Computed values

| Compound | Symmetry | Theory | Result | observed |
|---|---|---|---|---|
| barium monoferrite (Fe2BaS4) | - | hybrid DFT (HSE06) | calculated least direct gap 2.66 eV | - |
| Mn2SrN2 | I4/mmm | hybrid DFT (HSE06) | calculated least direct gap 1.61 eV | - |
| W2TiO7 | P-1 | HSE06+D3 | calculated least direct gap 0.44 eV; density 8.05 g/cm³ | - |
| WO3 (tungstia) | P4/nmm | hybrid DFT (HSE06) | calculated least direct gap 1.76 eV; calculated band gap with spin-orbit coupling 1.73 eV; density 6.94 g/cm³; energy above competing phases 8 meV/atom | WO3 (P21/c): smallest direct gap 3.5 eV (direct optical gap, photoelectrochemical), band gap 2.8 eV (n-type), density 7.29 g/cm³ (298 K) |
| MgAgLiSiS4 | Pc | r²SCANh | calculated least direct gap 4.05 eV; density 2.94 g/cm³ | - |
| GeSi | Pmma | hybrid DFT (HSE06) | calculated least direct gap 1.13 eV | - |
| CaCO3·5H2O | Cc | hybrid DFT (HSE06) | calculated least direct gap 6.69 eV | - |
| RhSr2O5 | P212121 | hybrid DFT (HSE06) | calculated least direct gap 1.27 eV | - |
| CaCO3 (calcium carbonate) | Pnma | hybrid DFT (HSE06) | calculated least direct gap 6.65 eV | - |
| IrSrO4 | P2/c | hybrid DFT (HSE06) | calculated least direct gap 2.19 eV | - |
| AlSc2LaBa2O8 | Pmc21 | hybrid DFT (HSE06) | calculated least direct gap 5.00 eV | - |
| MgSr3Si8 | P-3m1 | hybrid DFT (HSE06) | calculated least direct gap 1.20 eV; calculated band gap with spin-orbit coupling 0.75 eV | - |
| RbAgNO3F | Pnn2 | hybrid DFT (HSE06) | calculated least direct gap 3.68 eV | - |
| Rb4KBaMg8Ga8(NO)F48·2H2O | P1 | hybrid DFT (HSE06) | calculated least direct gap 3.03 eV; calculated band gap with spin-orbit coupling 3.03 eV | - |
| Ge2ON2 | P-1 | hybrid DFT (HSE06) | calculated least direct gap 3.15 eV; calculated band gap with spin-orbit coupling 3.08 eV | - |
| InFeO3 | Pna21 | hybrid DFT (HSE06) | calculated least direct gap 3.44 eV | - |